Relaxed structures from a DFT study of these cases:
- N on O's site with added H near the interface of amorphous Al2O3 on β-Ga2O3(-201)
- N on O's site near the interface of amorphous Al2O3 on β-Ga2O3(-201)

They can include metastable forms and reference structures, such as a clean host or a free molecule. Learned potentials proposed many of the starting structures, and made any amorphous part.

A periodic cell (Al48Ga60NO161, charge +3), relaxed in r2SCAN:
270
Lattice="10.5862 0 0 0.3246 10.5813 0 0 0 25.3893" pbc="T T T"
Al 0.452 9.925 0.015
Ga 5.965 8.664 0.12
Ga 3.678 6.646 0.19
Ga 9.883 2.246 0.339
Ga 7.822 0.122 0.407
Ga 1.693 4.223 0.422
O 3.378 4.845 0.825
O 5.442 6.928 0.792
O 0.986 2.67 1.106
O 0.393 5.493 1.085
O 7.595 9.06 1.052
O 4.758 9.931 1.104
O 9.587 0.451 1.187
O 3.893 1.894 1.234
O 6.225 3.996 1.159
O 8.386 6.108 1.173
O 6.659 1.403 1.286
O 2.616 7.67 1.277
O 10.484 8.462 1.305
O 1.844 10.416 1.317
O 8.852 3.345 1.468
Ga 6.459 5.867 1.999
Ga 4.356 3.739 2.056
Ga 3.217 9.253 2.141
Ga 2.086 1.575 2.209
Ga 1.042 7.159 2.21
Ga 8.693 7.988 2.162
Ga 5.074 0.767 2.395
Ga 7.279 2.869 2.47
Ga 9.396 4.917 2.476
Ga 10.85 10.086 2.614
O 4.955 5.277 3.13
O 2.801 3.164 3.165
O 7.13 7.323 3.166
O 3.316 0.368 3.292
O 5.529 2.499 3.345
O 9.9 6.672 3.269
O 7.687 4.595 3.384
O 2.073 6.021 3.425
O 4.276 8.177 3.429
O 1.496 8.804 3.391
O 0.629 1.053 3.512
O 9.278 9.393 3.457
O 6.431 10.23 3.52
O 10.523 3.929 3.641
O 8.3 1.753 3.667
Ga 3.792 6.474 3.914
Ga 1.696 4.329 3.995
Ga 5.985 8.501 3.986
Ga 7.794 0.045 4.077
Ga 10.002 2.244 4.125
Ga 3.189 0.509 5.131
Ga 9.77 6.84 5.115
Ga 5.399 2.614 5.18
Ga 7.566 4.74 5.205
Ga 1.396 8.925 5.213
O 4.882 0.944 5.746
O 9.258 5.175 5.811
O 0.853 7.26 5.758
O 3.058 9.434 5.775
O 7.677 0.156 5.942
O 7.079 3.077 5.861
O 4.254 3.81 5.939
O 1.58 4.468 5.888
O 3.674 6.595 5.855
O 5.857 8.681 5.895
O 2.06 1.708 5.983
O 9.81 2.435 6.04
O 6.421 5.93 5.955
O 8.613 7.987 5.953
O 10.803 10.134 5.96
Ga 8.07 1.801 6.84
Ga 10.515 4.157 6.781
Ga 4.843 5.37 6.902
Ga 1.946 6.246 6.944
Ga 7.05 7.466 6.944
Ga 4.106 8.331 6.918
Ga 9.263 9.492 6.945
Ga 6.226 10.406 6.947
Ga 0.525 1.089 6.962
Ga 2.744 3.221 6.969
O 9.34 0.73 7.907
O 6.571 1.361 7.998
O 0.844 2.908 7.991
O 3.114 5.003 7.972
O 0.371 5.61 7.981
O 5.303 7.094 7.979
O 2.563 7.752 7.98
O 7.472 9.197 7.984
O 4.719 9.845 8.014
O 1.529 0.042 8.234
O 3.724 2.157 8.228
O 5.857 4.273 8.193
O 8.12 6.344 8.193
O 10.281 8.48 8.232
Ga 3.233 0.467 8.777
Ga 5.419 2.571 8.777
Ga 9.811 6.791 8.809
Ga 1.4 8.921 8.778
O 8.299 3.196 8.912
Ga 7.287 4.988 8.996
Ga 9.357 0.814 9.736
Ga 2.997 5.2 9.839
Ga 5.138 7.327 9.834
Ga 7.315 9.431 9.838
Ga 0.801 3.111 9.858
N 8.423 2.566 10.011
O 0.361 1.393 10.387
O 2.512 3.508 10.375
O 4.701 5.624 10.407
O 6.845 7.735 10.403
O 9.015 9.87 10.41
O 5.842 0.061 10.634
O 3.122 0.676 10.638
O 5.406 2.792 10.645
O 10.217 4.324 10.616
O 1.827 6.384 10.632
O 3.963 8.489 10.598
O 1.234 9.12 10.631
O 9.65 7.027 10.665
O 7.411 5.019 10.799
Ga 1.353 0.302 11.65
Ga 4.601 9.993 11.628
Ga 3.462 2.454 11.671
Ga 0.276 5.847 11.7
Ga 2.434 7.905 11.675
Ga 10.081 8.771 11.662
Ga 6.269 1.557 11.848
Ga 8.675 3.85 11.774
Ga 5.663 4.614 11.772
Ga 7.84 6.745 11.771
O 1.94 1.855 12.631
O 4.104 3.988 12.642
O 10.688 10.327 12.609
O 7.534 0.514 12.737
O 9.691 2.593 12.728
O 6.942 3.293 12.722
O 8.515 8.264 12.663
O 2.856 9.637 12.673
O 4.642 1.219 12.765
O 1.29 4.709 12.828
O 9.104 5.485 12.796
O 6.293 6.135 12.765
O 0.672 7.567 12.785
O 5.673 8.957 12.817
O 3.453 6.87 12.929
Ga 9.219 0.937 13.361
Ga 0.78 3.047 13.392
Ga 7.345 9.43 13.425
Ga 2.945 5.187 13.475
Ga 5.119 7.342 13.515
Al 2.759 9.762 14.456
Al 4.619 1.228 14.596
Al 6.881 3.4 14.574
Al 9.125 5.547 14.638
Al 0.546 7.678 14.625
O 6.274 1.768 14.949
O 4.42 10.159 14.936
O 8.55 3.907 15.027
O 1.262 0.288 15.132
O 10.768 6.005 15.111
O 9.055 1.006 15.173
O 0.69 2.945 15.202
O 5.651 4.553 15.201
O 2.147 8.264 15.169
O 7.238 9.548 15.248
O 2.865 5.079 15.27
O 7.985 6.724 15.315
O 5.3 7.41 15.342
O 3.483 2.346 15.369
O 9.958 8.79 15.399
Al 6.41 6.103 15.932
Al 1.81 1.753 16.023
Al 7.27 0.719 16.129
Al 4.04 3.926 16.119
Al 9.614 2.779 16.217
Al 5.531 9.088 16.193
Al 10.476 10.388 16.178
Al 8.439 8.321 16.445
Al 1.345 5.191 16.465
O 5.596 0.189 17.033
O 7.921 2.332 16.991
Al 2.32 8.344 16.99
O 0.077 1.415 17.118
O 10.458 4.207 17.182
O 8.687 10.249 17.246
O 1.481 6.812 17.342
O 6.73 8.128 17.343
O 3.926 9.088 17.27
O 2.632 4.197 17.432
O 6.921 5.272 17.388
O 1.012 9.5 17.449
O 2.572 1.072 17.55
O 5.078 3.529 17.666
O 9.292 7.21 17.703
Al 4.059 0.178 17.928
Al 6.955 3.424 18.091
Al 1.048 0.467 18.294
Al 8.204 5.947 18.37
Al 3.792 4.122 18.734
Al 0.311 7.416 18.697
Al 7.757 0.5 18.847
Al 10.2 4.103 18.922
O 8.446 4.25 18.978
Al 6.596 8.257 19.129
O 6.624 1.902 19.153
O 10.673 5.751 19.557
O 2.069 7.91 19.617
O 4.357 0.446 19.669
O 4.151 5.567 19.663
O 7.467 6.8 19.725
O 4.895 8.336 19.718
O 7.519 9.616 19.733
O 9.127 0.677 19.903
O 0.449 2.863 19.85
O 10.268 8.598 19.925
O 1.134 0.174 19.958
O 3.472 2.932 19.996
Al 3.576 7.176 20.126
Al 5.203 2.062 20.277
Al 1.927 3.061 20.815
Al 4.4 9.712 20.8
Al 10.527 1.273 20.926
Al 1.218 9.105 20.863
Al 9.023 9.582 20.909
O 5.802 3.712 20.953
Al 5.012 5.293 21.333
Al 0.31 5.809 21.308
Al 7.969 6.476 21.4
O 1.648 4.65 21.666
O 9.229 5.225 21.846
O 4.062 6.853 21.81
O 2.896 9.421 21.765
O 8.633 8.014 21.934
O 10.585 10.229 21.931
O 5.39 1.466 21.972
O 1.553 1.814 21.952
O 0.884 7.324 21.991
O 6.388 6.228 22.075
O 5.521 9.308 22.098
O 9.482 2.196 22.237
O 8.13 10.542 22.323
Al 6.144 0.059 22.75
Al 5.596 3.127 22.752
O 4.279 4.393 22.758
Al 5.467 7.626 22.826
Al 8.881 3.726 22.898
Al 9.247 0.635 23.221
Al 2.639 4.745 23.16
O 7.183 3.69 23.483
Al 3.095 9.391 23.555
Al 1.732 1.702 23.673
Al 0.968 7.356 23.728
Al 8.614 8.264 23.686
O 6.905 7.943 23.998
O 3.046 0.513 24.101
O 2.054 3.388 24.146
O 2.174 6.109 24.218
O 9.858 7.019 24.245
O 4.255 8.135 24.197
O 1.516 8.937 24.262
O 0.228 1.016 24.365
O 5.261 2.407 24.405
O 9.736 4.111 24.431
O 9.395 9.713 24.41
O 6.203 10.487 24.513
O 8.252 1.664 24.691
Al 4.482 0.959 25.128
Al 6.813 2.866 25.122
Al 9.58 5.636 25.297

A periodic cell (Al48Ga60NO161, charge +3), relaxed in r2SCAN:
270
Lattice="10.5862 0 0 0.3246 10.5813 0 0 0 25.3893" pbc="T T T"
Al 0.463 9.938 0.014
Ga 5.973 8.674 0.117
Ga 3.682 6.652 0.188
Ga 9.89 2.259 0.331
Ga 7.835 0.131 0.417
Ga 1.7 4.231 0.428
O 3.384 4.853 0.826
O 5.448 6.936 0.789
O 0.996 2.672 1.097
O 0.401 5.51 1.074
O 7.597 9.073 1.063
O 4.775 9.937 1.116
O 9.599 0.463 1.187
O 3.898 1.903 1.242
O 6.227 4 1.159
O 8.392 6.107 1.161
O 6.665 1.405 1.297
O 2.618 7.674 1.275
O 10.487 8.484 1.315
O 1.863 10.421 1.306
O 8.851 3.354 1.455
Ga 6.469 5.862 1.981
Ga 4.35 3.751 2.071
Ga 3.221 9.26 2.134
Ga 2.104 1.589 2.208
Ga 1.048 7.164 2.214
Ga 8.709 8.009 2.166
Ga 5.094 0.773 2.401
Ga 7.287 2.878 2.47
Ga 9.396 4.936 2.468
Ga 10.858 10.094 2.613
O 4.965 5.288 3.128
O 7.153 7.317 3.147
O 2.795 3.19 3.179
O 3.351 0.374 3.3
O 9.903 6.708 3.257
O 5.533 2.504 3.354
O 7.69 4.597 3.38
O 2.077 6.032 3.437
O 4.286 8.181 3.415
O 1.508 8.816 3.389
O 0.669 1.05 3.486
O 9.276 9.435 3.485
O 10.543 3.949 3.585
O 6.453 10.251 3.567
O 8.327 1.779 3.667
Ga 3.798 6.481 3.913
Ga 6.006 8.495 3.925
Ga 1.689 4.351 4.048
Ga 7.811 0.097 4.143
Ga 10.053 2.262 4.06
Ga 3.231 0.503 5.133
Ga 9.765 6.884 5.11
Ga 5.401 2.637 5.186
Ga 7.592 4.739 5.204
Ga 1.407 8.936 5.211
O 4.925 0.96 5.791
O 9.278 5.218 5.76
O 0.848 7.285 5.764
O 5.878 8.622 5.844
O 3.082 9.429 5.766
O 9.972 2.395 5.938
O 7.072 3.068 5.87
O 4.255 3.827 5.95
O 1.522 4.49 5.933
O 6.439 5.928 5.945
O 3.673 6.595 5.854
O 7.64 0.32 6.043
O 2.129 1.708 5.968
O 8.615 8.057 5.964
O 10.821 10.153 5.957
Ga 8.326 2.053 6.849
Ga 6.227 10.25 6.762
Ga 0.595 1.102 6.935
Ga 4.863 5.39 6.901
Ga 1.92 6.224 6.934
Ga 4.081 8.305 6.927
Ga 2.704 3.253 6.961
Ga 10.366 4.168 6.961
Ga 7.082 7.426 6.952
Ga 9.276 9.563 6.964
O 9.363 0.751 7.905
O 0.952 2.888 7.987
O 8.814 3.549 8.006
O 3.138 4.996 7.989
O 0.396 5.655 8.039
O 5.298 7.12 7.958
O 2.554 7.743 7.979
O 7.454 9.298 7.984
O 4.764 9.867 7.954
O 1.583 0.054 8.226
O 3.807 2.151 8.181
O 5.941 4.36 8.196
O 8.121 6.428 8.233
O 10.295 8.537 8.235
Ga 3.295 0.471 8.776
Ga 7.651 4.751 8.79
Ga 9.819 6.856 8.807
Ga 1.424 8.944 8.776
O 6.951 1.872 8.904
Ga 5.192 2.938 8.978
Ga 9.298 0.746 9.735
Ga 0.731 3.082 9.838
Ga 2.915 5.189 9.847
Ga 5.124 7.245 9.823
Ga 7.283 9.36 9.855
N 7.58 1.737 10.003
O 0.253 1.385 10.4
O 2.449 3.488 10.385
O 4.636 5.568 10.409
O 6.823 7.672 10.392
O 9.004 9.758 10.396
O 3.092 0.656 10.627
O 1.785 6.386 10.642
O 3.964 8.447 10.587
O 1.229 9.114 10.63
O 6.107 10.58 10.596
O 10.156 4.268 10.65
O 7.45 4.803 10.66
O 9.63 6.998 10.674
O 5.181 2.843 10.781
Ga 1.323 0.285 11.621
Ga 4.573 9.974 11.638
Ga 3.43 2.463 11.727
Ga 0.257 5.819 11.688
Ga 7.844 6.714 11.713
Ga 2.429 7.896 11.674
Ga 10.065 8.741 11.69
Ga 6.309 1.54 11.757
Ga 5.62 4.575 11.768
Ga 8.658 3.897 11.865
O 1.901 1.826 12.627
O 10.668 10.31 12.607
O 7.505 0.472 12.737
O 4.658 1.19 12.746
O 9.645 2.568 12.724
O 6.931 3.287 12.723
O 4.062 3.994 12.722
O 6.298 6.096 12.684
O 8.486 8.224 12.664
O 2.844 9.624 12.668
O 1.25 4.696 12.841
O 9.077 5.501 12.813
O 0.66 7.554 12.791
O 5.658 8.921 12.808
O 3.44 6.858 12.931
Ga 9.182 0.904 13.36
Ga 0.744 3.023 13.383
Ga 7.323 9.397 13.427
Ga 2.9 5.194 13.504
Ga 5.126 7.296 13.488
Al 2.755 9.749 14.452
Al 4.62 1.22 14.569
Al 6.864 3.394 14.575
Al 0.537 7.67 14.628
Al 9.112 5.548 14.662
O 4.416 10.153 14.93
O 6.266 1.764 14.958
O 8.539 3.901 15.024
O 1.256 0.272 15.132
O 10.757 6.001 15.121
O 9.043 0.994 15.173
O 0.672 2.923 15.193
O 5.645 4.556 15.207
O 2.14 8.252 15.169
O 2.843 5.082 15.296
O 7.971 6.72 15.327
O 5.298 7.396 15.318
O 7.228 9.533 15.251
O 3.477 2.336 15.357
O 9.948 8.782 15.398
Al 1.807 1.739 16.014
Al 6.398 6.104 15.952
Al 7.26 0.709 16.128
Al 4.029 3.915 16.119
Al 9.608 2.766 16.217
Al 5.522 9.079 16.18
Al 10.471 10.378 16.175
Al 8.428 8.318 16.447
Al 1.339 5.186 16.481
O 5.595 0.173 17.037
O 7.918 2.322 16.996
Al 2.314 8.336 16.989
O 0.07 1.403 17.116
O 10.452 4.197 17.181
O 8.678 10.237 17.245
O 1.474 6.807 17.349
O 6.713 8.106 17.339
O 3.921 9.077 17.263
O 2.621 4.181 17.444
O 6.917 5.262 17.399
O 2.568 1.06 17.544
O 1.005 9.489 17.451
O 5.072 3.522 17.665
O 9.284 7.207 17.706
Al 4.056 0.169 17.925
Al 6.952 3.418 18.094
Al 1.045 0.458 18.291
Al 8.202 5.94 18.378
Al 3.79 4.117 18.737
Al 0.306 7.418 18.697
Al 7.751 0.495 18.844
Al 10.198 4.098 18.923
O 8.445 4.243 18.983
Al 6.59 8.252 19.127
O 6.62 1.898 19.155
O 10.669 5.75 19.556
O 2.067 7.909 19.62
O 4.353 0.443 19.667
O 4.15 5.565 19.663
O 7.462 6.797 19.728
O 4.891 8.335 19.716
O 7.516 9.61 19.73
O 9.123 0.675 19.902
O 0.448 2.861 19.852
O 10.264 8.598 19.925
O 1.131 0.172 19.956
O 3.473 2.929 20.002
Al 3.573 7.174 20.126
Al 5.199 2.06 20.278
Al 1.926 3.061 20.817
Al 4.399 9.711 20.8
Al 10.526 1.271 20.925
Al 1.217 9.104 20.864
Al 9.02 9.582 20.908
O 5.804 3.713 20.952
Al 5.014 5.293 21.333
Al 0.311 5.811 21.307
Al 7.968 6.478 21.402
O 1.649 4.652 21.664
O 9.23 5.228 21.846
O 4.064 6.853 21.81
O 2.896 9.424 21.766
O 8.634 8.016 21.933
O 10.582 10.229 21.931
O 5.39 1.467 21.974
O 1.553 1.815 21.953
O 0.885 7.327 21.989
O 6.389 6.229 22.08
O 5.522 9.309 22.096
O 9.479 2.196 22.234
O 8.129 10.54 22.326
Al 6.142 0.06 22.752
Al 5.599 3.129 22.753
O 4.282 4.394 22.757
Al 5.469 7.629 22.827
Al 8.883 3.727 22.894
Al 9.247 0.637 23.221
Al 2.642 4.751 23.159
O 7.186 3.695 23.482
Al 3.099 9.399 23.555
Al 1.736 1.71 23.675
Al 0.974 7.362 23.726
Al 8.62 8.272 23.685
O 6.911 7.95 23.998
O 3.05 0.52 24.104
O 2.058 3.397 24.147
O 2.182 6.118 24.213
O 9.864 7.027 24.243
O 4.259 8.143 24.198
O 1.519 8.943 24.26
O 0.231 1.023 24.361
O 5.268 2.412 24.408
O 9.744 4.112 24.424
O 9.399 9.718 24.414
O 6.199 10.49 24.514
O 8.252 1.667 24.691
Al 4.486 0.968 25.133
Al 6.82 2.876 25.122
Al 9.588 5.639 25.289

A periodic cell (Al48Ga60NO161, charge +2, net moment 1 μB), relaxed in r2SCAN:
270
Lattice="10.5862 0 0 0.3246 10.5813 0 0 0 25.3893" pbc="T T T"
Al 0.456 9.926 0.019
Ga 5.969 8.665 0.119
Ga 3.68 6.646 0.194
Ga 9.885 2.247 0.342
Ga 7.827 0.123 0.41
Ga 1.695 4.226 0.423
O 3.38 4.844 0.83
O 5.446 6.927 0.791
O 0.988 2.672 1.106
O 0.394 5.497 1.088
O 7.597 9.061 1.053
O 4.762 9.931 1.107
O 9.591 0.452 1.19
O 3.897 1.894 1.239
O 6.226 3.996 1.164
O 8.386 6.108 1.178
O 6.66 1.404 1.29
O 2.617 7.671 1.281
O 10.484 8.464 1.313
O 1.846 10.417 1.321
O 8.849 3.349 1.466
Ga 6.46 5.868 2.005
Ga 4.357 3.739 2.064
Ga 3.219 9.254 2.147
Ga 2.084 1.577 2.215
Ga 1.043 7.162 2.22
Ga 8.693 7.994 2.172
Ga 5.077 0.767 2.404
Ga 7.281 2.869 2.477
Ga 9.395 4.917 2.482
Ga 10.847 10.091 2.623
O 4.955 5.279 3.131
O 2.798 3.167 3.166
O 7.129 7.326 3.167
O 3.316 0.368 3.295
O 9.899 6.674 3.275
O 5.531 2.5 3.355
O 7.687 4.595 3.391
O 2.077 6.019 3.425
O 4.282 8.174 3.428
O 1.495 8.807 3.395
O 0.625 1.059 3.514
O 9.273 9.402 3.463
O 6.44 10.231 3.525
O 10.523 3.924 3.641
O 8.305 1.754 3.667
Ga 3.794 6.474 3.925
Ga 1.694 4.329 4.004
Ga 5.988 8.503 3.997
Ga 7.795 0.054 4.109
Ga 10.001 2.245 4.151
Ga 3.187 0.508 5.137
Ga 9.766 6.84 5.127
Ga 5.405 2.611 5.197
Ga 7.566 4.735 5.215
Ga 1.394 8.926 5.221
O 4.882 0.938 5.74
O 9.26 5.171 5.811
O 0.855 7.256 5.752
O 3.062 9.426 5.767
O 7.085 3.073 5.877
O 4.251 3.808 5.94
O 1.575 4.467 5.891
O 3.675 6.591 5.858
O 5.861 8.678 5.899
O 7.68 0.179 5.967
O 2.055 1.706 5.979
O 6.419 5.928 5.956
O 8.61 7.992 5.956
O 10.8 10.137 5.958
O 9.81 2.437 6.058
Ga 10.511 4.151 6.8
Ga 8.067 1.832 6.933
Ga 4.845 5.365 6.918
Ga 1.943 6.243 6.948
Ga 4.105 8.329 6.925
Ga 0.521 1.088 6.974
Ga 2.738 3.218 6.976
Ga 7.051 7.457 6.961
Ga 9.257 9.503 6.957
Ga 6.227 10.404 6.952
O 9.347 0.712 7.924
O 6.537 1.344 8.006
O 0.866 2.904 7.99
O 3.108 5.004 7.974
O 0.369 5.611 7.978
O 5.298 7.097 7.978
O 2.556 7.753 7.975
O 7.471 9.188 7.989
O 4.716 9.842 8.009
O 1.538 0.033 8.223
O 3.723 2.153 8.225
O 5.841 4.282 8.206
O 8.117 6.329 8.195
O 10.282 8.47 8.224
Ga 3.236 0.466 8.777
Ga 5.416 2.577 8.785
O 8.332 3.19 8.826
Ga 9.803 6.786 8.81
Ga 1.393 8.921 8.78
Ga 7.365 4.886 8.953
Ga 9.33 0.846 9.763
Ga 2.992 5.195 9.844
Ga 5.155 7.309 9.838
Ga 7.326 9.429 9.845
Ga 0.792 3.104 9.86
N 8.385 2.529 10.019
O 0.373 1.379 10.378
O 2.507 3.503 10.375
O 4.688 5.623 10.419
O 6.852 7.737 10.41
O 9.027 9.864 10.407
O 5.849 0.058 10.635
O 3.128 0.667 10.635
O 10.247 4.346 10.611
O 1.832 6.388 10.633
O 3.978 8.48 10.598
O 1.242 9.116 10.631
O 5.363 2.786 10.651
O 9.655 7.032 10.662
O 7.411 5.013 10.77
Ga 1.358 0.303 11.642
Ga 4.609 9.99 11.626
Ga 3.475 2.455 11.664
Ga 8.688 3.815 11.686
Ga 0.279 5.842 11.698
Ga 2.444 7.902 11.671
Ga 10.085 8.77 11.659
Ga 6.281 1.559 11.831
Ga 5.672 4.604 11.754
Ga 7.854 6.726 11.756
O 1.951 1.853 12.628
O 4.113 3.987 12.648
O 10.695 10.324 12.609
O 7.54 0.51 12.734
O 9.696 2.594 12.718
O 6.942 3.28 12.702
O 8.521 8.252 12.662
O 2.861 9.633 12.669
O 4.653 1.21 12.762
O 1.298 4.711 12.833
O 9.106 5.468 12.775
O 6.302 6.125 12.756
O 0.676 7.566 12.784
O 5.679 8.953 12.818
O 3.457 6.872 12.935
Ga 9.225 0.94 13.352
Ga 0.785 3.046 13.38
Ga 7.355 9.424 13.418
Ga 2.955 5.184 13.474
Ga 5.132 7.333 13.504
Al 6.884 3.394 14.547
Al 2.761 9.755 14.451
Al 4.625 1.223 14.588
Al 9.126 5.537 14.612
Al 0.547 7.673 14.62
O 6.279 1.766 14.948
O 4.421 10.154 14.933
O 8.548 3.9 15.021
O 1.266 0.283 15.127
O 10.766 5.999 15.106
O 9.061 1.007 15.166
O 0.693 2.94 15.194
O 5.657 4.544 15.19
O 2.148 8.26 15.169
O 7.242 9.543 15.243
O 2.869 5.077 15.271
O 7.991 6.714 15.306
O 5.309 7.403 15.335
O 3.487 2.34 15.367
O 9.96 8.786 15.396
Al 6.417 6.09 15.917
Al 1.811 1.747 16.019
Al 7.272 0.715 16.127
Al 4.043 3.922 16.113
Al 9.617 2.774 16.207
Al 5.534 9.083 16.186
Al 10.477 10.385 16.175
Al 8.442 8.319 16.44
Al 1.345 5.189 16.461
O 5.594 0.185 17.024
O 7.929 2.325 16.994
Al 2.319 8.341 16.991
O 0.082 1.413 17.112
O 10.46 4.202 17.176
O 8.692 10.248 17.239
O 1.477 6.81 17.34
O 6.735 8.129 17.34
O 3.929 9.081 17.268
O 2.63 4.195 17.432
O 6.92 5.269 17.382
O 1.015 9.5 17.442
O 2.572 1.067 17.548
O 5.077 3.533 17.656
O 9.291 7.205 17.699
Al 4.06 0.174 17.925
Al 6.956 3.418 18.084
Al 1.044 0.462 18.295
Al 8.203 5.944 18.364
Al 3.794 4.12 18.729
Al 0.307 7.416 18.7
Al 7.777 0.518 18.853
Al 10.203 4.099 18.916
O 8.448 4.25 18.973
O 6.619 1.908 19.144
Al 6.609 8.264 19.124
O 10.683 5.742 19.554
O 2.091 7.907 19.611
O 4.362 0.443 19.668
O 4.162 5.562 19.663
O 7.47 6.8 19.721
O 4.909 8.335 19.718
O 7.529 9.622 19.726
O 0.455 2.861 19.845
O 9.138 0.68 19.898
O 10.288 8.582 19.926
O 1.158 0.17 19.957
O 3.48 2.931 19.994
Al 3.591 7.173 20.122
Al 5.212 2.06 20.275
Al 1.931 3.054 20.812
Al 1.224 9.101 20.846
Al 4.403 9.71 20.798
Al 10.521 1.266 20.911
Al 9.05 9.587 20.881
O 5.809 3.711 20.96
Al 5.021 5.29 21.335
Al 0.318 5.807 21.304
Al 7.979 6.48 21.395
O 1.655 4.643 21.664
O 9.236 5.224 21.845
O 4.074 6.85 21.808
O 2.903 9.415 21.767
O 8.64 8.015 21.929
O 10.596 10.228 21.93
O 5.398 1.464 21.973
O 1.563 1.812 21.951
O 0.901 7.309 22
O 6.399 6.227 22.076
O 5.526 9.308 22.097
O 9.492 2.198 22.247
O 8.139 10.533 22.329
Al 6.154 0.056 22.748
Al 5.603 3.126 22.754
O 4.285 4.395 22.764
Al 5.475 7.627 22.824
Al 8.888 3.725 22.9
Al 9.257 0.633 23.215
Al 2.642 4.743 23.16
O 7.189 3.69 23.489
Al 3.098 9.39 23.554
Al 1.734 1.701 23.671
Al 0.973 7.353 23.731
Al 8.62 8.275 23.675
O 6.912 7.947 23.997
O 3.049 0.512 24.104
O 2.057 3.387 24.149
O 2.179 6.104 24.225
O 9.861 7.025 24.248
O 4.26 8.135 24.197
O 1.521 8.934 24.269
O 0.235 1.015 24.37
O 5.266 2.407 24.408
O 9.74 4.118 24.434
O 9.403 9.714 24.414
O 6.205 10.487 24.512
O 8.255 1.665 24.697
Al 4.486 0.958 25.132
Al 6.818 2.866 25.127
Al 9.581 5.642 25.301
